[optB88-vdW] Ag3 Au1 Mg2 Sr2 Zn2 (space group C2, #5) (remark: doubtful: it includes the strain energy of another functional's geometry): energy of mixing from SrMgAg2Zn and SrMgAu2Zn in the Imm2 structure = -11.4 meV/atom